DFT results

Compound	Case	Method	Remark	Result
atomic sulfur on Ru(10-10)	sulfur coverage of 1.4 nm⁻², most stable position	rev-vdW-DF2	-	greatest distance moved by a host atom 0.05 Å; deformation energy E_def of the host lattice 0.07 eV
F at a subsurface interstitial site of the N-terminated ε-phase TaN(10-11) surface	F coverage of 1.2 atoms/nm², most favorable site 2.15 to 4.3 Å beneath the surface	rev-vdW-DF2	-	greatest distance moved by a host atom 0.16 Å; deformation energy E_def of the host lattice 0.83 eV
the transition state for diffusion of N into the Si/Ti-terminated TiSi(210) surface	axes b < c < a, the most weakly bound atom of an adsorbed layer of 5.1 N atoms/nm² (5 per cell), with the others left on the surface, between its most stable site on the surface and that up to 2.15 Å deep	rev-vdW-DF2	-	Δr_max of the host atoms (due to all N in the cell) 0.40 Å; E_strain of the host lattice (whole cell, due to all N atoms) 1.95 eV
Cl_ad on ScSi(010) (Sc termination)	with c < a < b, 1.7 chlorine atoms per square nanometre, most stable binding site	rev-vdW-DF2	-	greatest distance moved by a host atom 0.22 Å; deformation energy E_def of the host lattice 0.32 eV
interstitial O impurity in the subsurface of Ir(211) (stepped)	O coverage of 1.4 atoms/nm², most favorable site 2.15 to 4.3 Å beneath the surface	rev-vdW-DF2	-	greatest distance moved by a host atom 0.34 Å; deformation energy E_def of the host lattice 2.34 eV
W(110) with O at the transition state for inward diffusion	most weakly held atom of an adsorbed O layer, 10.5 atoms per nm² (6 per cell), remainder left on the surface, between the shallow (≤ 2.15 Å) and deeper (2.15–4.3 Å) minima, both lowest-energy sites	rev-vdW-DF2	-	Δr_max of the host atoms (due to all O in the cell) 0.30 Å; E_strain of the host lattice (whole cell, due to all O atoms) 2.34 eV
Pt(111) with O at the transition state for inward diffusion	most weakly held atom of an adsorbed O layer, 14.8 atoms per nm² (7 per cell), remainder left on the surface, between the shallow (≤ 2.15 Å) and deeper (2.15–4.3 Å) minima, both lowest-energy sites	rev-vdW-DF2	the saddle leads to a state with a displaced host atom	Δr_max of the host atoms (due to all O in the cell) 1.86 Å; E_strain of the host lattice (whole cell, due to all O atoms) 5.49 eV
the transition state for diffusion of N into the Ni/Si-terminated NiSi(010) surface	axes b < a < c, the most weakly bound atom of an adsorbed layer of 10.4 N atoms/nm² (6 per cell), with the others left on the surface, between its most stable site up to 2.15 Å deep and that 2.15 to 4.3 Å deep	rev-vdW-DF2	a whole plane shifted sideways, so it may depend on the slab's size	Δr_max of the host atoms (due to all N in the cell) 1.05 Å; E_strain of the host lattice (whole cell, due to all N atoms) 4.61 eV